- Ca2IrRh3 [R-3m], neutral missing Ir atom, 24-atom cell, from the pure elements: revTPSS (remark: doubtful: it includes the strain energy of another functional's geometry) formation energy 1.59 eV
- Zr2MoSi2 [P4/mbm], neutral missing Zr atom, 30-atom cell, from the pure elements: MS-PBEl (remark: doubtful: it includes the strain energy of another functional's geometry) formation energy 4.67 eV
- SnSi5C2Ge4 [P3m1], neutral Ge vacancy (site 2 of 4), 36-atom cell, from the pure elements: BLYP (remark: doubtful: it includes the strain energy of another functional's geometry) formation energy 1.35 eV
- Y2ScInN4 [C2/m], neutral Y vacancy (site 1 of 2), 32-atom cell, from the pure elements: r2SCAN formation energy 9.70 eV
- MgCdZnO3 [P63mc], neutral Zn-on-Mg antisite, 48-atom cell, from the pure elements: PBEsol formation energy 2.36 eV
- TiWCoPt [Pmmm], neutral missing Pt atom, 32-atom cell, from the pure elements: N12 (remark: doubtful: it includes the strain energy of another functional's geometry) formation energy 3.98 eV
- Nb2Pt9Au [P4/mmm], neutral Pt vacancy (site 4 of 4), 24-atom cell, from the pure elements: r2SCAN+SOC (remark: doubtful: it includes the strain energy of another functional's geometry) formation energy 1.41 eV
- Y4CNO2 [I4/mmm], neutral missing C atom, 32-atom cell, from the pure elements: PBEsol formation energy 1.25 eV
- Cd4Zn2S5Te [Cm], neutral missing Cd atom (site 1 of 4), 24-atom cell, from the pure elements: SevenNet-l3i5 (machine-learned potential) formation energy 2.72 eV
- In3Al3P4As2 [P3m1], neutral missing P atom (site 2 of 4), 36-atom cell, from the pure elements: SevenNet-l3i5 (machine-learned potential) formation energy 3.46 eV
- In3Ga3PAs5 [Pm], neutral missing Ga atom (site 1 of 3), 24-atom cell, from the pure elements: PBEsol (remark: doubtful) formation energy 3.18 eV
- Zr5Ti5Ge6 [Amm2], neutral missing Ti atom (5-fold site), 32-atom cell, from the pure elements: r2SCAN+SOC (remark: doubtful: it includes the strain energy of another functional's geometry) formation energy 2.93 eV
- ZrIr2In [P4/mmm], neutral missing Zr atom, 32-atom cell, from the pure elements: r2SCAN-L (remark: doubtful: it includes the strain energy of another functional's geometry) formation energy 2.29 eV
- Ni9Sn2Sb [I4/mmm], neutral missing Ni atom (site 2 of 4), 48-atom cell, from the pure elements: PET-OMat-S (machine-learned potential) formation energy 0.56 eV
- V3W [Fm-3m], neutral H interstitial defect, 32-atom cell, W-rich: PBEsol formation energy -0.29 eV
- CaIrGa3 [I4mm], neutral missing Ga atom (5-fold site), 25-atom cell, from the pure elements: PBEsol formation energy 1.60 eV
- MgLa2Ni4Ge3 [P-4m2], neutral Ni-on-La antisite, 30-atom cell, from the pure elements: LDA (remark: doubtful: it includes the strain energy of another functional's geometry) formation energy 4.29 eV
- Sc5Te2 [Cmcm], neutral Te interstitial, 28-atom cell, Sc-rich: r2SCAN+SOC (remark: doubtful: it includes the strain energy of another functional's geometry) formation energy 5.23 eV
- MgCdZn3O5 [Cm], neutral missing O atom (site 4 of 5), 30-atom cell, from the pure elements: HSE06 (remark: doubtful: it includes the strain energy of another functional's geometry) formation energy 3.44 eV
- TiNbSi2As2 [P4mm], neutral antisite Nb on the Ti sublattice, 24-atom cell, from the pure elements: TM (remark: doubtful: it includes the strain energy of another functional's geometry) formation energy 0.04 eV
- MgCdSe2 [P3m1], neutral missing Se atom (site 6 of 6), 48-atom cell, from the pure elements: PBEsol formation energy 3.92 eV
- Pb2SnS2Te [P-3m1], neutral antisite Sn on the Pb sublattice, 24-atom cell, from the pure elements: LAK formation energy 0.00 eV
- MgAg5Ga6 [C2/m], neutral Mg-on-Ga antisite (site 2 of 2), 36-atom cell, from the pure elements: PET-OMAD-S (machine-learned potential) formation energy -0.39 eV
- Ta2W2MoN5 [P-6m2], neutral Mo vacancy, 40-atom cell, from the pure elements: PET-OMat-S (machine-learned potential) formation energy -1.51 eV
- BeSe [P4/nmm], neutral H interstitial defect, 64-atom cell, Se-rich: PBEsol+D3(BJ) (remark: doubtful: it includes the strain energy of another functional's geometry) formation energy 2.11 eV
- Ta3NbV2C6 [P4mm], neutral missing C atom (next to 1 Nb and 5 Ta), 48-atom cell, from the pure elements: PET-OMat-S (machine-learned potential) formation energy 0.18 eV
- In4HgSeTe2 [P2/m], neutral In vacancy (next to 1 Hg, 2 Se and 3 Te), 32-atom cell, from the pure elements: PET-OMat-S (machine-learned potential) formation energy 0.59 eV
- V2W5Mo5 [C2/m], neutral missing vanadium atom, 36-atom cell, from the pure elements: HSE06 (remark: doubtful: it includes the strain energy of another functional's geometry) formation energy 4.73 eV
- NaTaO3 [Cmcm], neutral missing O atom (site 3 of 3), 40-atom cell, from the pure elements: SevenNet-0 (machine-learned potential) formation energy 5.55 eV
- Ga7AlP8 [Cm], neutral missing P atom (site 4 of 8), 32-atom cell, from the pure elements: PBEsol+D3(BJ) (remark: doubtful: it includes the strain energy of another functional's geometry) formation energy 2.48 eV
- CsRbSn2O3 [R-3m], neutral missing Rb atom, 28-atom cell, from the pure elements: r2SCAN+D3(BJ) formation energy 3.06 eV
- Sr2Pd4SnSb3 [P-4m2], neutral O interstitial defect, 30-atom cell, from the pure elements: r2SCAN (remark: doubtful: a label or description may not fit the structure that was computed) formation energy -2.16 eV